Simulation summary

compound	symmetry	case	functional	workfunction [eV]
BaSr3Cu4	P3m1	(0001) surface, ending in Sr over 2 Cu, Sr and Ba	r2SCAN+rVV10	2.81
InAu3Ca3 (101) surface	Pnma	terminated by Ca over Ca and Au2In	r²SCAN	2.79
Ta3SiTe6	Pnma	(010) surface, ending in 3 Te over Ta3Si	r2SCAN+rVV10	4.81
FeCu5Y2Ba4O14 (110) surface	Cmmm	terminated by half a layer of Ba over CuO and O	r²SCAN	3.78
Sc5Si2Te (101) surface	I4/mcm	terminated by Sc over Sc and Si	r²SCAN	2.96
YAsTe (102) surface	Pnma	terminated by half a layer of As over Te	r2SCAN+rVV10	4.99
Ga10PdLa2 (116) surface	I4/mmm	terminated by Ga over 3 Ga	r²SCAN	4.15
triclinic Chevrel phase Mo6EuS8 (001) surface	-	terminated by Eu over S	r²SCAN	2.60
Ag2F5	P-1	(001) surface, ending in F over F and 2 Ag	r²SCAN	7.70
Ca3Ni7B2	R-3m	(0001) surface, ending in Ni over Ca	r²SCAN	3.07
W2CuYbO8 (010) surface	P2/c	terminated by 4 O over Yb	r²SCAN	5.22
GaInCa2N2 (001) surface	P4mm	terminated by Ga over N	r²SCAN	5.29
Rh2MnZr (001) surface	P4/mmm	terminated by half a layer of ZrMn over 2 Rh	r²SCAN	3.06
Ag3HfSc4 (100) surface	P4/mmm	terminated by HfAg3 over 4 Sc	r²SCAN	3.84
AlPd4MgSc2 (101) surface	P4/mmm	terminated by 2 Sc over 2 Pd	r²SCAN	2.76
Pt3NaB (0001) surface	P6/mmm	terminated by Na over 3 Pt	r²SCAN	3.08
V4MnSe8 (111) surface	F-43m	terminated by V over 3 Se	r²SCAN	4.20
FeWB (001) surface	Pnma	terminated by Fe over B	r²SCAN	4.28
Ni4Sc3Si4 (100) surface	Immm	terminated by Ni4Sc3Si4 over Ni4Sc3Si4	r²SCAN	4.31
In11Sr3 (011) surface	Immm	terminated by In over In and Sr	r²SCAN	3.59
Sr3In5	Cmcm	(001) surface, ending in half a plane of SrIn over Sr	r²SCAN	2.80
InBa3O (110) surface	Pm-3m	terminated by half a layer of Ba over BaInO	r2SCAN+rVV10	2.17
LuCo2Ge2	I4/mmm	(101) surface, ending in Lu over Co	r²SCAN	2.96
SrPd2Bi2	P4/nmm	(001) surface, ending in Sr over Bi	r2SCAN+rVV10	2.37
eta-MgZn2	P63/mmc	(10-11) surface, ending in 2 Zn over Zn	r²SCAN	4.42
cuprokalininite (Cr2CuS4)	-	(111)-oriented surface, terminated by Cu over 3 S	r²SCAN	5.92
Sn2GaInBa3 (101) surface	Imm2	terminated by Ba over Sn, Ba, Sn, Ba and In	r²SCAN	2.39
AlCoFe (10-10) surface	P3m1	terminated by half a layer of FeAl over CoAl	r²SCAN	4.50
GaRh2BaGe (101) surface	I4mm	terminated by Ga over Rh	r²SCAN	4.12
Tl11Cd2Cs5 (001) surface	Amm2	terminated by Cs (out of CsTl2) over 2 Cs, Tl, 2 Tl, 2 Cs and 2 Tl	r²SCAN	2.14
Ga3Co13 (111) surface	Amm2	terminated by Co6Ga2 over Co7Ga	r²SCAN	4.78
Al3Au2IrZr2Hf (100) surface	Amm2	terminated by Au2Al3 over HfZr2Ir	r²SCAN	4.72